Mg-doped Σ5 (310)[001] symmetric tilt grain boundary of bcc W (substituting for W 1.2 Å from the boundary plane, one solute atom per 0.79 nm²) was studied in r²SCAN (remark: this method missed its lab check), where its segregation energy ΔE_seg from a bulk W substitutional site (negative if bound) equals -0.29 eV.